Calculated properties

Task: estimate the LDA (rigid bands) result for H|Ge1Si1|H at +2.5% strain with 15×10¹² electrons per cm².
Answer: Stark shift of the gap 5 meV

Q: What does PBEsol give for Si: the Si(001) surface with 1 C, 2 O and 3 H added, structure 994d66?
A: The energy from the start is -0.50 eV.